crystal; case; method; remark; segregation energy from the ninth atomic layer to the third atomic layer (negative if favourable) [eV]; segregation energy from the ninth atomic layer to the fifth atomic layer (negative if favourable) [eV]; segregation energy from the ninth atomic layer to the seventh atomic layer (negative if favourable) [eV]
clean GaAs(001) with the c(4×4)β reconstruction; neutral Si atom on Ga's site, periodic surface cell, 1.28 nm²; r2SCAN+rVV10; this method missed its lab check; -0.82; -0.32; -0.17
H-covered 2×2 InP(001) surface; neutral Te atom on P's site, 1 H/dimer, cell area 1.39 nm²; rev-vdW-DF2//r2SCAN+rVV10; r2SCAN+rVV10 missed its lab check; -0.24; -0.17; -0.10